Simulation summary

* SrLaGa3 (Cmcm): anisotropic Eliashberg theory in r2SCAN superconducting temperature by anisotropic Eliashberg theory in r2SCAN, with any correction for spin-orbit coupling 1.0 K
* SrSbBr (P21/m): Boltzmann equation in r2SCAN+rVV10 (remark: without scattering by electrons; metallic, and in good metals electrons carry most of the heat; the lattice part leaves out scattering by electrons, so may be too high) ratio of the lattice thermal conductivity in r2SCAN with dispersion forces at 300 K in the best direction to that in the worst 1.81, lattice thermal conductivity in r2SCAN with dispersion forces at 300 K in the worst direction 1.58 W/(m K), mean lattice thermal conductivity at 300 K by the Boltzmann equation in r2SCAN 2.37 W/(m K)
* In2GeS (I-42d, No. 122): HSE06 least vertical distance from the electrons' band to the next, near its edge, in HSE06, up to 5 eV 1.64 eV
* Ag2CdSnTe4 (I-42m, No. 121): HSE06 calculated least direct gap 0.57 eV